Simulation summary

crystal	case	method	remark	result
Cl-Si(100)(2×1) with one Si-Cl bond on each dimer atom	one impact of a neutral 25 eV Ar atom, incident along the normal, aimed at a point 0.1 Å from the middle of the widest gap between the top atoms, on a line that passes 1.90 Å from Si 1.2 Å below the top and 0.15 Å from Si 2.5 Å below the top, slab at 0 K, depths below the host's highest atom, negative above it	r²SCAN molecular dynamics	the slab is thin for this impact; one trajectory, not a mean	depth of the projectile (at 37.3 fs) -0.71 Å; depth of the projectile (at 43.4 fs) -0.07 Å; depth of the projectile (at 56.9 fs) 1.07 Å; depth of the projectile (at 102.7 fs) 1.72 Å; depth of the projectile (at 268.3 fs) 2.90 Å; depth of the projectile (at 388 fs) 4.04 Å
bare W(100)	one impact of a neutral 15 eV He atom, incident along the normal, on a line that passes 1.18 Å from W at the top and 1.79 Å from W at the top, slab at 0 K, depths below the host's highest atom, negative above it	r²SCAN molecular dynamics	one trajectory, not a mean	depth of the projectile (at 0.5 fs) -3.27 Å; depth of the projectile (at 2.9 fs) -2.62 Å; depth of the projectile (at 5.3 fs) -1.97 Å; depth of the projectile (at 7.8 fs) -1.32 Å; depth of the projectile (at 10.5 fs) -0.68 Å; depth of the projectile (at 11.1 fs) -0.56 Å